Calculated properties

Within transition-state theory on optB88-vdW//r2SCAN+rVV10 (no better than guessing on published processes), the initial uptake of RuO4 after the inhibitor CF3COOH (100 Pa; a full layer wherever it stays) on bare Ru(0001) versus methylated amorphous SiO2 (a model of SiOCH), with 2.8 Si-CH3 and 1.4 OH per nm² (precursor at 10 Pa) (remark: r2SCAN+rVV10 missed its lab check on sticking probabilities; first steps on ideal surfaces, not a film's selectivity; one patch of a glass that a learned potential made; the slab may have a lower form; this approach missed its lab check on selectivity) is found to have a log10 of the uptake rate on Ru(0001) over that on SiOCH (150 °C) of -24.9.